Computed values

| Compound | Symmetry | Functional | Remark | Energy of formation [eV/atom] | measured |
|---|---|---|---|---|---|
| rhombohedral In₂GaAlS₆ | R3 | MACE-MPA-0 (machine-learned potential) | - | -0.6 | - |
| tetragonal CoNi₂Si₆ | I4/mmm | PBE | - | -0.4 | - |
| cubic Ti₃Ru₅ | Im3̄m | PBEsol | - | -0.4 | - |
| Pb2SbNbO6 | Amm2 | PBE | - | -1.7 | - |
| In2Ga5N2Sb5 | Cm | PBEsol | - | 0.0 | - |
| hexagonal CsRbMg₂Br₆ | P6̄m2 | PET-MAD-S 1.6+D3(BJ) (machine-learned potential) | - | -2.1 | - |
| hexagonal CdSnSe₂ | P6̄m2 | PBEsol | - | -0.4 | - |
| tetragonal HfSnSi₂O₈ | I4̄m2 | LDA | doubtful: it includes the strain energy of another functional's geometry | -3.0 | - |
| rhombohedral InAl₆P₂Sb₅ | R3m | LDA | - | -0.2 | - |
| monoclinic Ga₂GeSiO₇ | Cm | LDA | doubtful: it relaxed to a cell whose proportions differ from the given one's by over 8% | -2.3 | - |
| rhombohedral BN | - | rVV10 | - | -1.3 | formation enthalpy = -247.6 kJ/mol (r-BN (rhombohedral), 298 K, derived from measured w-BN to r-BN transformation enthalpy, transformation enthalpy calorimetry) |
| rhombohedral Li₂VNbO₆ | R3 | revTPSS | doubtful: it includes the strain energy of another functional's geometry | -2.3 | - |
| rhombohedral Ta₃WVC₅ | R3m | PBE | - | -0.4 | - |
| trigonal MgCd₂ZnS₄ | P3m1 | r²SCAN+D3(BJ) | doubtful: it includes the strain energy of another functional's geometry | -1.1 | - |
| trigonal AuCrTe₂ | P3̄m1 | vdW-DF-cx | - | 0.0 | - |
| rhombohedral Mn₂ZrTiO₆ | R3 | revPBE | doubtful: it includes the strain energy of another functional's geometry | -2.3 | - |
| antifluorite Na₂Te | - | SevenNet-l3i5 (machine-learned potential) | - | -1.0 | formation enthalpy = -351.3 kJ/mol (298 K) |
| tetragonal NaAlZr₂O₆ | P4/mmm | MACE-MPA-0 (machine-learned potential) | - | -2.4 | - |
| trigonal SrSnCO | P3m1 | SCAN | doubtful: it includes the strain energy of another functional's geometry | -0.9 | - |
| BeGeSb2 | R3m | LDA | - | 0.1 | - |
| trigonal Zn₆Se₅Te | P3m1 | LDA | - | -0.5 | - |
| trigonal Nb₄CP₃ | P3m1 | PBE | doubtful: it includes the strain energy of another functional's geometry | -0.7 | - |
| Ta2NbCN2 | Imm2 | vdW-DF-C09 | doubtful: it includes the strain energy of another functional's geometry | -1.2 | - |
| monoclinic Sr₃Mg₂Ni₈Sn | C2/m | PBE | - | -0.1 | - |